At the transition-state theory on HSE06-D3(BJ)//r2SCAN+rVV10 level, MoO2Cl2 adsorbed on a full inhibitor layer of 2,2,6,6-tetramethyl-3,5-heptanedione (enol) (bound by Hthd + NH2* → C11H19O2* + NH3; 1.7 per nm²), less one molecule per cell, on a-Si3N4 with an areal density of 4.3 per nm² for NH2 and 4.3 per nm² for NH (surface cell area 1.16 nm²) (remark: not checked against measurements; one patch of a glass that a learned potential made; the reference layer relaxed to a lower form; the slab has a lower form; with estimated vibrations) shows an Ea(molecular desorption, 400 °C) in the Arrhenius rate law of 1.35 eV, a base-10 logarithm of the rate constant for desorption of the intact molecule in s⁻¹ at 250 °C of 4.4, a base-10 logarithm of the rate constant for desorption of the intact molecule in s⁻¹ at 400 °C of 7.3 and a base-10 logarithm of the rate constant for desorption of the intact molecule in s⁻¹ at 550 °C of 9.1.